First-principles data

The reaction Mg-O + HF → Mg-F + H-O of one molecule with one Mg-O bond in MgAl2O4 glass (for one 2.01 Å bond chosen for a low-energy transition state, attacked Mg bonded to 5 O, leaving O bonded to 2 Al and 1 Mg at 98° and 151° to that bond) was studied in PBE0-D3(BJ) on r2SCAN+rVV10 geometries (remark: a learned potential made the glass), where its calculated gap of the cell at Γ (before the molecule comes) equals 6.06 eV and its calculated gap of the cell at Γ (with the molecule beside it, before it reacts) equals 6.16 eV.